Computed values

Crystal, Symmetry, Theory, Volume [Å³/atom]
ordered Hg₀.₂₅Zn₀.₇₅O, Pmn2₁, DFT-HSE06, 13.2
Ni(HNO₃)(NO₃)₂, P1, r²SCAN+U+rVV10, 10.3
FeNi₈Ga₃, Immm, DFT-r2SCAN, 11.2
Ta3Pt2B4, Immm, DFT-r2SCAN, 11.4